PBEsol predicts that Ga$_{2}$Mn$_{3}$N$_{2}$V$_{3}$ (P$\bar{4}$m2) (remark: doubtful: it includes the strain energy of another functional's geometry) has a formation enthalpy of -0.57 eV atom⁻¹.
LDA predicts that Ge5S2Se3 (R-3m) has a formation enthalpy of -0.36 eV atom⁻¹.